Simulation summary

crystal, functional, W-N bond distance to the departing ligand in the reactant complex [Å], Wiberg-Mayer bond order to the leaving group (total), relaxed force constant of the breaking bond [N/m], atoms-in-molecules (AIM) charge on the leaving ligand in the reactant [e], vertical electronic dissociation energy (unrelaxed fragments) [kJ mol⁻¹]
gas-phase reaction WOF4(NH2Me) → WOF4 + MeNH2, PBE0-D3(BJ), 2.404, 0.25, 91, 0.12, 138
gas-phase reaction WF6(NHMe2) → WF6 + HNMe2, PBE0-D3(BJ), 2.328, 0.43, 110, 0.25, 183